{"compound": "low-density amorphous InGaZnO4 (5.53 g/cm³)", "system": "O atom (bonded to 1 In and 2 Ga; 2.11 Å from the defect) at interstitial H (charge +1; as a hydroxyl; nearest metals In at 2.6 Å, In at 2.6 Å, Zn at 2.8 Å, Ga at 3.0 Å and Ga at 3.0 Å)", "method": "HSE06 on r2SCAN geometries", "remark": "such values missed their lab check; a learned potential made the glass", "¹⁷O quadrupole coupling constant (C_Q) [MHz]": 4.60}